[r²SCAN] Sr-Ag-Zn compound SrAg9Zn2 (I4_1/amd), (111) slab: surface formation energy = 0.96 J m⁻²
[r2SCAN+rVV10] La6GaSi2 (Immm), (011) surface: surface formation energy = 1.08 J m⁻²
[r2SCAN+rVV10] sodium aluminum telluride NaAlTe2 (I4/mcm): magnetic moment per atom = 0.00 μB/atom
[r²SCAN] nickel silicide Ni5Si3 (P6_3/mcm): signed spin polarisation of the current (majority +, minority −) = 0.00 %, smallest principal plasma frequency = 3.13 eV, max. eigenvalue of the ωp tensor = 4.36 eV, electron mean free path–resistivity product λρ_0 = 16.7 10⁻¹⁶ Ω m², minimum ρλ over the transport axes = 11.3 10⁻¹⁶ Ω m², resistivity–mean free path product along the least favorable axis = 22.0 10⁻¹⁶ Ω m²
[r2SCAN+rVV10] Ag8Cd3AuGe4Te12Se4 (100) surface (Cm): surface formation energy = 0.43 J m⁻²
[r²SCAN] Zr-Co compound Zr3Co (P-3m1), (01-13) slab: work function φ = 3.74 eV
[r²SCAN] Mg8Hg4Zn4TeS15 (Cm), (100) surface: surface formation energy = 0.55 J m⁻²
[HSE] CaLa2GeO6 (R-3): formation energy from the elements = -2.93 eV/atom
[r²SCAN] HfZr (P-6m2), face: (0 0 1): surface energy γ of the (001) face with its energetically favored termination = 1.77 J m⁻², Φ_(001) (most stable termination) = 4.36 eV
[r²SCAN] Hf2Zn3Al3 (P4mm): mean specific surface energy of the Wulff polyhedron = 1.82 J m⁻², area fraction of the dominant facet family in the Wulff shape = 31 %, degree of flatness of the equilibrium particle shape = 1.052, elongation of the crystal's equilibrium form = 1, Wadell sphericity of the Wulff polyhedron = 0.96, formation energy of a 5 nm nanoparticle = -0.161 eV/atom
[r²SCAN] tetragonal BaTiO3 (100) surface, on: anion: ΔE_H* (anion site) = 0.59 eV
[r²SCAN] Mn-Sn compound Mn11Sn8 (Pnma), (001) slab: surface formation energy = 0.78 J m⁻²
[r2SCAN+U] barium manganese tin oxide Ba16Mn7SnO32 (C2/m) (remark: the magnetic order is undecided): magnetic moment per atom = 0.05 μB/atom
[r2SCAN+rVV10] Ag2InGaTe2Se2 (C2): density ρ = 5.85 g/cc, E_hull (compound itself excluded from the hull) = 23 meV per atom, atomization energy per atom = 3.18 eV/atom
[r²SCAN] Sc2Ni2Al (P4/mbm): density ρ = 4.88 g/cc, E_hull (compound itself excluded from the hull) = 63 meV per atom, atomization energy per atom = 4.72 eV/atom, total density of states (TDOS) at EF = 0.70 per eV per atom
[r2SCAN+rVV10] MgRh6SiP3 (P-6m2): density ρ = 8.43 g/cc, E_hull (compound itself excluded from the hull) = -10 meV per atom, atomization energy per atom = 5.60 eV/atom, total density of states (TDOS) at EF = 0.41 per eV per atom